Calculations on a chemically disordered alloy of Hf0.625V0.375O2 (P2_1/c) with r²SCAN yield a V/N of 11 Å³ per atom. With r²SCAN+rVV10, we obtain for a chemically disordered alloy of AgIn(Te0.1Se0.9)2 (I-42d) a V/N of 28 Å³ per atom.